Simulation summary

r2SCAN gives WPdPt in Cmcm (+1.2% biaxial strain in the (100) plane) a density of states N(E) averaged over approximately E<sub>F</sub> ± 0.2 eV of 0.583 states/eV per atom, an E(ε) − E(0) of 7.611 meV/atom and a half-trace of the in-plane stress tensor (compression negative) of 6.635 GPa. PBEsol predicts that PbHg4S3Se2 in C2/m (on the lattice of PbCd4S3Se2) has a density of states N(E) averaged over approximately E<sub>F</sub> ± 0.2 eV of 0.177 states/eV per atom. r2SCAN+SOC predicts that TiHf<sub>2</sub>Ga in P4/mmm has a density of states N(E) averaged over approximately E<sub>F</sub> ± 0.2 eV of 0.869 states/eV per atom. PBEsol predicts that FeRhSi<sub>2</sub> in P4/mmm (constrained to the FeCoSi<sub>2</sub> lattice) has a density of states N(E) averaged over approximately E<sub>F</sub> ± 0.2 eV of 0.576 states/eV per atom, a mean Fermi speed of 3.346 10⁵ m/s, a spin polarization P close to the Fermi level of 62.75 % and a maximum spin magnetic moment on a single atom of 0.723 Bohr magnetons.